reaction Se(NCO)2(g) + e⁻ → Se(NCO)(g) + NCO⁺(g) + 2e⁻
functional: r2SCAN-D4//ωB97X-D3(BJ)
remark: not checked against measurements
thermochemical threshold Eth(0 K): 14.12 eV